r2SCAN+U gives Y7Mn8TiTe8O48 (P-1) a bulk modulus of 150 GPa. the study of adsorption in HSE06 (starting from r2SCAN's structures) predicts that a (100) slab of sulvanite-type copper tantalum sulfide has a H adsorption energy (HSE06) of 0.91 eV. HSE06 predicts that In3GaSb4 (P-43m) has a V/N of 33.5 A^3/atom. r2SCAN predicts that InAsTe<sub>3</sub> (C2/m) (elements: metals) has a lowest antisite pair formation energy of 0.43 eV.